Task: estimate the r2SCAN meta-GGA result for tetragonal Pt9In2Pb (P4/mmm, No. 123).
Answer: density ρ 18.38 g cm⁻³, signed distance to the hull of all other phases (positive above) 4 meV atom⁻¹, cohesive energy 5.21 eV/atom and DOS(EF) 0.65 per eV per atom